Within r2SCAN meta-GGA, a carbon–hydrogen defect pair (C_P–H_i) in InP (charge 0, C3v symmetry, atom: the defect's C, with 1 H and 3 In as neighbours) is found to have a largest principal self-force constant with all other atoms frozen of 31.7 eV/Å², a self-force constant along the middle principal axis with the rest of the lattice frozen of 13.3 eV/Å² and a minimum principal value of the onsite force-constant tensor Φ_ii (all other atoms clamped) of 13.3 eV/Å².
SiH3CH2CHCH2 adsorbed on Ni/Si-terminated NiSi(111) was studied in r²SCAN+rVV10//rev-vdW-DF2 (remark: the same calculation in rev-vdW-DF2 missed its lab check on binding energies; some starts fell apart, so it may be short-lived), where its free energy of adsorption with harmonic vibrational contributions at 200 °C and 10 Pa equals -0.54 eV, its free energy of adsorption with harmonic vibrational contributions at 300 °C and 10 Pa equals -0.25 eV and its free energy of adsorption with harmonic vibrational contributions at 400 °C and 10 Pa equals 0.04 eV.
gaseous Co(CO)2(NO)(CNMe) (name: dicarbonyl(methyl isocyanide)(nitrosyl)cobalt) was studied in ωB97M-V//ωB97X-D3(BJ) (remark: spin-contaminated), where its Co 3d character of the excess-electron orbital in the relaxed anion equals 46 %, its N 2p character of the excess-electron orbital in the relaxed anion equals 18 %, its C 2p character of the excess-electron orbital in the relaxed anion equals 15 %, its O 2p character of the excess-electron orbital in the relaxed anion equals 12 %, its C 2s character of the excess-electron orbital in the relaxed anion equals 4 % and its proportion of the additional electron's orbital in the relaxed negative ion not described by the free atoms' occupied shells equals 5 %.
the gas-phase ion-pair formation e⁻ + Ni(CO)3(PH3) → Ni(CO)3⁻ + PH3⁺ + e⁻ was studied in r²SCAN-D4//ωB97X-D3(BJ) (remark: not checked against measurements), where its thermochemical threshold at 0 K equals 9.33 eV.